Simulation summary

[DFT (r2SCAN)] amorphous oxide of Ga and Zn in the atomic ratio 2:1, O atom (bonded to 2 Ga and 1 Zn; 3.09 Å from the defect) at an O vacancy holding one H (charge +1; as H on metal; the missing O was bonded to 2 Ga and 1 Zn; nearest metals Ga at 1.7 Å, Zn at 2.0 Å, Ga at 2.5 Å, Zn at 2.9 Å and Ga at 3.1 Å) (remark: not checked against measurements; a learned potential made the glass; includes a lasting rearrangement of the glass; without the cell's charged background, about 0.2 eV higher per unit of positive charge; with the core hole its sign may differ): initial-state O 1s binding-energy shift (relative to its element's mean in the defect-free film) = 0.34 eV, initial-state O 1s binding-energy shift (relative to the same atom without the defect) = 0.40 eV
[DFT (r2SCAN)] amorphous Ga-Zn oxide (Ga:Zn = 5:1), O atom (bonded to 1 Ga and 2 Zn; 3.09 Å from the defect) at an O vacancy holding one H (charge -1; as H on metal; the missing O was bonded to 2 Ga and 1 Zn; nearest metals Ga at 1.4 Å, Ga at 1.8 Å, Zn at 2.8 Å, Ga at 3.2 Å and Ga at 3.3 Å) (remark: not checked against measurements; a learned potential made the glass; metals trap two of the electrons; without the cell's charged background, about 0.2 eV higher per unit of positive charge; with the core hole its sign may differ): initial-state O 1s binding-energy shift (relative to its element's mean in the defect-free film) = -0.39 eV, initial-state O 1s binding-energy shift (relative to the same atom without the defect) = 0.12 eV
[DFT (r2SCAN)] amorphous In-Ga-Zn-O (In:Ga:Zn = 1:3:6), O atom (bonded to 1 In, 1 Ga and 1 Zn; 2.87 Å from the defect) at an O vacancy (charge 0; the missing O was bonded to 1 Ga and 3 Zn; nearest metals Ga at 1.6 Å, Zn at 1.7 Å, Zn at 1.8 Å, Zn at 2.7 Å and Zn at 3.0 Å) (remark: not checked against measurements; a learned potential made the glass; with the core hole its sign may differ): initial-state O 1s binding-energy shift (relative to its element's mean in the defect-free film) = -0.21 eV, initial-state O 1s binding-energy shift (relative to the same atom without the defect) = -0.12 eV
[DFT (r2SCAN)] amorphous In-Ga-Zn-O (In:Ga:Zn = 4:1:1), O atom (neighbours Zn at 2.08 Å (which has 5 O), In at 2.10 Å (6 O), In at 2.14 Å (6 O), In at 2.30 Å (6 O)), undefected host, quenched structure no. 5 (remark: not checked against measurements; a learned potential made the glass): initial-state O 1s binding-energy shift (relative to its element's mean in the defect-free film) = -0.26 eV
[DFT (r2SCAN)] amorphous Ga-Zn oxide (Ga:Zn = 1:5), O atom (bonded to 4 Zn; to 5 Zn without the defect; 3.02 Å from the defect) at interstitial H (charge -1; as a hydroxyl; nearest metals Zn at 2.3 Å, Zn at 2.3 Å, Zn at 2.4 Å, Zn at 2.6 Å and Zn at 2.9 Å) (remark: not checked against measurements; a learned potential made the glass; it may ionize in a larger cell; metals trap two of the electrons, and in HSE06 such forms are almost never as stable as charge +1; includes a lasting rearrangement of the glass; without the cell's charged background, about 0.2 eV higher per unit of positive charge; with the core hole its sign may differ): initial-state O 1s binding-energy shift (relative to its element's mean in the defect-free film) = -0.28 eV, initial-state O 1s binding-energy shift (relative to the same atom without the defect) = -0.14 eV
[DFT (r2SCAN)] amorphous oxide of In and Zn in the atomic ratio 1:3, O atom (bonded to 1 In and 3 Zn; 2.75 Å from the defect) at an O vacancy (charge +2; the missing O was bonded to 2 In and 2 Zn; nearest metals Zn at 2.1 Å, Zn at 2.5 Å, In at 2.5 Å, Zn at 2.9 Å and In at 2.9 Å) (remark: not checked against measurements; a learned potential made the glass; includes a lasting rearrangement of the glass; without the cell's charged background, about 0.2 eV higher per unit of positive charge; with the core hole its sign may differ): initial-state O 1s binding-energy shift (relative to its element's mean in the defect-free film) = 0.29 eV, initial-state O 1s binding-energy shift (relative to the same atom without the defect) = 0.38 eV
[DFT (r2SCAN)] amorphous In-Ga-Zn oxide (In:Ga:Zn = 1:4:1), O atom (neighbours Ga at 1.86 Å (which has 5 O), Ga at 1.87 Å (5 O), Ga at 1.94 Å (5 O); 2.64 Å from the defect) at an O vacancy (charge 0; the missing O was bonded to 1 In, 1 Ga and 1 Zn; nearest metals In at 2.3 Å, Zn at 2.3 Å, Ga at 2.6 Å, Ga at 2.6 Å and Zn at 3.2 Å) (remark: not checked against measurements; a learned potential made the glass; it may ionize in a larger cell; includes a lasting rearrangement of the glass; with the core hole its sign may differ): initial-state O 1s binding-energy shift (relative to its element's mean in the defect-free film) = -0.76 eV, initial-state O 1s binding-energy shift (relative to the same atom without the defect) = -0.63 eV
[DFT (r2SCAN)] amorphous In-Ga-Zn-O (In:Ga:Zn = 5:1:6), O atom (bonded to 1 In and 3 Zn; 3.56 Å from the defect) at interstitial H (charge -1; as a hydroxyl; nearest metals Zn at 2.3 Å, Zn at 2.4 Å, Zn at 2.5 Å, In at 2.9 Å and Zn at 2.9 Å) (remark: not checked against measurements; a learned potential made the glass; it may ionize in a larger cell; metals trap two of the electrons, and in HSE06 such forms are almost never as stable as charge +1; includes a lasting rearrangement of the glass; without the cell's charged background, about 0.2 eV higher per unit of positive charge; with the core hole its sign may differ): initial-state O 1s binding-energy shift (relative to its element's mean in the defect-free film) = 0.10 eV, initial-state O 1s binding-energy shift (relative to the same atom without the defect) = -0.43 eV